Simulation summary

A hydrogen-on-phosphorus substitution in zinc-blende BP (net charge +2, off-centre H in the optimised geometry) was studied in HSE06 (remark: from a small supercell, whose images affect the defect strongly), where its distance from H to B (the nearest B among the neighbors of H and of its starting site) equals 1.25 Å, its stretching force constant between H and B (the nearest B among the neighbors of H and of its starting site) equals 14.1 eV/Å², its distance from H to B (the 2nd to 4th nearest B among the neighbors of H and of its starting site) equals 2.63 Å and its stretching force constant between H and B (the 2nd to 4th nearest B among the neighbors of H and of its starting site) equals -0.5 eV/Å².